optB88-vdW//rev-vdW-DF2 run on reaction PH* → H* + P* on Al/Cu-terminated η2-CuAl(001) (axes b < c < a) (remark: not checked against measurements) finished: reaction energy with each species adsorbed separately = -0.53 eV
optB88-vdW//rev-vdW-DF2 run on *N2O → *N2 + *O on Mo(110) predosed with chlorine to 8.9 atoms nm⁻², 1.12 nm² of surface per periodic cell (remark: not checked against measurements; the layer rearranges into a higher form than its reference, and a lower one may exist; an adsorbed state may be short-lived) finished: reaction energy with each species adsorbed separately = -2.93 eV
PBE0-D3(BJ) on r2SCAN+rVV10 geometries run on a-SiC:H with 42 at.% H (modeled as Si40C44H60), reaction Si-CH3 + H2S → Si-SH + CH4 of one molecule with one Si-CH3 bond, at one Si–C bond, 1.87 Å long, picked to give a low transition state, the attacked Si bound to 1 H and 3 C and the leaving C bound to 3 H and 1 Si at 107°, 112° and 114° to the bond (remark: the same calculation in r2SCAN+rVV10 missed its lab check on reaction energies; the glass is a bond-switching model) finished: energy change on reaction (starting from the free gas and the empty glass, by-product lost to the gas phase, negative if energetically favoured) = -0.85 eV
rev-vdW-DF2 run on decomposition of surface-bound NH3 to surface-bound NH2 and H on Ru(0001) with 2.9 coadsorbed PF3 per nm², 1.02 nm² of surface per periodic cell (remark: not checked against measurements) finished: reaction energy with each species adsorbed separately = -0.04 eV
HSE06-D3(BJ)//r2SCAN+rVV10 run on Cl-terminated Si(100)-(2×1), one Cl per dimer atom, etch step (*Si)2SiCl2 + Br(g) → (*Si)SiBrCl2 + *Si• (Br• breaking the Si-Si back bond; once the site has reacted with 1 Cl2), simulation cell with a 1.18 nm² cross-section parallel to the surface (remark: not checked against measurements; includes the strain of a crowded layer; the path was followed in a higher electronic state; without the halogen atom's spin-orbit coupling) finished: reaction energy with the separated reactants as the zero of energy = -1.91 eV
rev-vdW-DF2//r2SCAN+rVV10 run on ZrF4(-111) in the β phase, ligand transfer F* + HCOOH → HCOO* + HF, which hands HCOO to a top Zr atom (originally bonded to 6 F), simulation cell with a 1.80 nm² cross-section parallel to the surface (remark: not checked against measurements; the product has a lower form) finished: reaction energy from the separated reactants to the separated products = 0.62 eV, E_des(product) = 0.22 eV
r2SCAN+rVV10 run on fluorinated α-phase Al2O3(0001) with 10.2 F per square nanometre, ligand transfer F* + Al(CH3)3 → CH3* + AlF(CH3)2, which hands CH3 to a top Al atom (originally bonded to 2 O and 2 F; already with 2 CH3 in place of as many F), simulation cell with a 1.37 nm² cross-section parallel to the surface (remark: not checked against measurements; other bonds change too; the product has a lower form; the starting surface has a lower form) finished: reaction energy from the separated reactants to the separated products = 3.04 eV, E_des(product) = 2.51 eV
RPBE//rev-vdW-DF2 run on reaction Ru(dmbd)(CO)* → Ru(CO)* + dmbd* on Al/Ru-terminated RuAl(110), dmbd: 2,3-dimethylbutadiene (remark: this method puts whole depositions too far uphill) finished: reaction energy with each species adsorbed separately = 0.76 eV
r2SCAN+rVV10//rev-vdW-DF2 run on the reaction Al(C2H5)2F* → Al(C2H5)2* + F* on Al-terminated Ni2Al3(10-11) (remark: this method puts whole depositions too far uphill) finished: reaction energy with each species adsorbed separately = -0.03 eV
r2SCAN+rVV10 run on clean bixbyite In2O3(111), ligand transfer O* + NbF5 → O-NbF4* + F*, which hands F to a top In atom (originally bonded to 5 O), simulation cell with a 1.78 nm² cross-section parallel to the surface (remark: not checked against measurements; a halogen has also taken the site of a surface O) finished: minimum ΔE_rxn over the sites sampled (separated reactants → product) = -2.17 eV
optB88-vdW//rev-vdW-DF2 run on SiF3N(CH3)2* → N(CH3)2* + SiF3* on the Si/Ti-terminated C54-TiSi2(131) surface, indexed with a < b < c (remark: not checked against measurements) finished: reaction energy with each species adsorbed separately = -0.72 eV
HSE06-D3(BJ)//r2SCAN+rVV10 run on bare zinc-blende ZnS(110), etch step (*Br)(*SH)2ZnBr → the surface without it + ZnBr2(g) (ZnBr2 leaving; once the site has reacted with 2 HBr), 1.22 nm² cell (remark: not checked against measurements) finished: reaction energy with the separated products as the final state = 1.41 eV
optB88-vdW//rev-vdW-DF2 run on Ta(CH3O)5(NH3)* → Ta(CH3O)5* + NH3* on TaN(10-11) (ε phase, N-term.) (remark: this method puts whole depositions too far uphill) finished: reaction energy with each species adsorbed separately = -1.26 eV
optB88-vdW//rev-vdW-DF2 run on the reaction N2H4* + F* → NH2NH* + HF* on Pt(111) (remark: not checked against measurements) finished: reaction energy with each species adsorbed separately = -0.42 eV
RPBE//r2SCAN+rVV10 run on Si0.5Ge0.5(100)-(2×1), with one H on each dimer atom, etch step (*Ge)2(*SiH)Ge• + IF5(g) → (*Ge)2(*SiH)GeF + IF4(g) (the dangling bond taking F from IF5), 1.22 nm² cell (remark: not checked against measurements; one random arrangement of the alloy; other bonds change too) finished: reaction energy from separated reactants to separated products = -1.07 eV, final-state energy relative to the separated reactants (products still adsorbed) = -2.13 eV, E_des of the gaseous product = 1.06 eV
RPBE//rev-vdW-DF2 run on elementary step RhCl(CO)2* + O* → RhCl(CO)* + CO2* on Rh(100) (remark: this method puts whole depositions too far uphill) finished: reaction energy with each species adsorbed separately = 0.35 eV
rev-vdW-DF2 run on reaction of adsorbed ZrCl4 with adsorbed SiCl3 to adsorbed ZrCl3 and adsorbed SiCl4 on Si-terminated ZrSi2(021) (axes c < a < b) (remark: this method puts whole depositions too far uphill) finished: reaction energy with each species adsorbed separately = 1.02 eV
rev-vdW-DF2 run on CH3CHCH2* → CH3CCH2* + H* on the Al-terminated NiAl(100) surface (remark: not checked against measurements) finished: reaction energy with each species adsorbed separately = 0.13 eV
RPBE//rev-vdW-DF2 run on SiF3N(CH3)2* → N(CH3)2* + SiF3* on the Mo/Si-terminated tetragonal MoSi2(110) surface (remark: not checked against measurements) finished: reaction energy with each species adsorbed separately = -0.62 eV
optB88-vdW//rev-vdW-DF2 run on the reaction SiH3CH3* → SiH2CH3* + H* on Ni-terminated δ-Ni2Si(100) (axes b < a < c) precovered with 5.7 CO per nm², 1.05 nm² cell (remark: not checked against measurements; the layer rearranges into a higher form than its reference, and a lower one may exist) finished: reaction energy with each species adsorbed separately = 0.07 eV
optB88-vdW//rev-vdW-DF2 run on bond-breaking step AlH2(CH3)* → AlH2* + CH3* on the Al/Cu-terminated (101) slab of θ-CuAl2 (remark: this method puts whole depositions too far uphill) finished: reaction energy with each species adsorbed separately = 0.27 eV
optB88-vdW//rev-vdW-DF2 run on the reaction (MeCp)* → cyclo[C(CH2)CHCHCHCH]* + H* on Hf/N-terminated HfN(100) (remark: not checked against measurements) finished: reaction energy with each species adsorbed separately = -0.49 eV
r2SCAN on r2SCAN+rVV10 geometries run on glassy SiO_x at x = 1.75 (Si40O70 structural model), reaction Si-Si + NH3 → Si-NH2 + H-Si of one molecule with one Si-Si bond, one typical site, d(Si–Si) = 2.31 Å, attacked Si bound to 3 O + 1 Si, leaving Si to 3 O + 1 Si, ∠(attacked–leaving–neighbor) = 104°, 112°, 113° (remark: the same calculation in r2SCAN+rVV10 missed its lab check on reaction energies; the glass is a bond-switching model) finished: ΔrE relative to the infinitely separated molecule and glass, negative if exoergic = 0.69 eV
rev-vdW-DF2//r2SCAN+rVV10 run on bare TiN(111), ending in Ti, etch step ClF3(g) → Cl (on 3 Ti) + 3 F (each on 3 Ti) (ClF3 breaking its Cl-F bond), 0.93 nm² cell (remark: not checked against measurements; its electronic state is in doubt; r2SCAN+rVV10's magnetism here may be an artefact) finished: reaction energy with the separated reactants as the zero of energy = -17.38 eV
r2SCAN+rVV10//rev-vdW-DF2 run on the reaction Al(CH3CH(CH2)CH3)2(N(CH3)2)* → Al(CH3CH(CH2)CH3)2* + N(CH3)2* on Al-terminated D023-ZrAl3(110) (remark: this method puts whole depositions too far uphill) finished: reaction energy with each species adsorbed separately = -0.41 eV
r2SCAN+rVV10//rev-vdW-DF2 run on reaction Al(C2H5)* → Al* + C2H5* on Al-terminated Al3Ti(110) precovered with 10.7 C per nm², 1.4 nm² of surface per periodic cell (remark: this method puts whole depositions too far uphill; the surface itself rearranges; the layer rearranges into a lower form than its reference; the layer has a lower arrangement that the search missed; may include a further rebuilding of the surface) finished: reaction energy with each species adsorbed separately = -0.29 eV
rev-vdW-DF2 run on reaction Sc(cyclo[C(CH2)CHCHCHCH])(MeCp)* → Sc(MeCp)* + cyclo[C(CH2)CHCHCHCH]* on Sc/Si-terminated ScSi(010) (axes c < a < b) (remark: this method puts whole depositions too far uphill) finished: reaction energy with each species adsorbed separately = 0.82 eV
rev-vdW-DF2 on r2SCAN+rVV10 geometries run on a-Nb2O5, reaction Nb-O + HBr → Nb-Br + H-O of one molecule with one Nb-O bond, local geometry of one site selected for a low transition state: Nb–O 2.09 Å, Nb–O–Nb 127°, 5 O nearest neighbours at the attacked Nb, 2 Nb at the leaving O (remark: the same calculation in r2SCAN+rVV10 missed its lab check on reaction energies; a learned potential made the glass; other bonds change too; the search is unsure in glasses with a metal; the molecule falls apart with no barrier; the attacked bond doesn't fully break) finished: ΔrE relative to the infinitely separated molecule and glass, negative if exoergic = -0.98 eV
RPBE//r2SCAN+rVV10 run on amorphous SiO2 with 4.1 OH per nm², etch step (*O)2SiF2 + HCl(g) + NH3(g) → (*O)SiClF2 + *OH + NH3(g) (HCl breaking the Si-O back bond, with NH3 as the proton's relay; once the site has reacted with 1 HF), at the Si that starts bonded to F at 1.57, F at 1.58, O at 1.60 and O at 1.61 Å, whose 1.61 Å bond breaks, 1.45 nm² cell (remark: not checked against measurements; one patch of a glass that a learned potential made; one site of one small amorphous model; the product is barely a minimum; the surface is metastable, as it has a lower form) finished: final-state energy relative to the separated reactants (products still adsorbed) = -0.17 eV, E_des of the gaseous product = 0.23 eV
HSE06-D3(BJ)//r2SCAN+rVV10 with a ωB97M-V cluster correction run on otherwise H-covered Ge(001)-2×1, reaction SiCl3* + H* → SiCl2* + HCl(g) (elimination from an adsorbed fragment; the group's Cl leaves with the other site's H, and its Si atom bonds to that site) at neighbouring atoms of two dimers in one row (Ge-SiCl3 and Ge-H), 2.56 nm² cell (remark: not checked against measurements) finished: ΔE to the non-interacting products (reaction energy) = 2.08 eV, surface reaction energy excluding product desorption = 1.78 eV, energy required to desorb the gaseous product = 0.30 eV
optB88-vdW//rev-vdW-DF2 run on the reaction Ir(acac)3* + H* → Ir(acac)2* + Hacac* on Ir(100), Hacac: acetylacetone (enol), acac: acetylacetonate (remark: this method puts whole depositions too far uphill) finished: reaction energy with each species adsorbed separately = -1.93 eV
optB88-vdW//rev-vdW-DF2 run on the reaction SiH2I2* → SiH2I* + I* on Si-terminated IrSi(011) (axes b < a < c) precovered with 8.9 Cl per nm², 1.57 nm² cell (remark: not checked against measurements; it may split as it lands) finished: reaction energy with each species adsorbed separately = -0.93 eV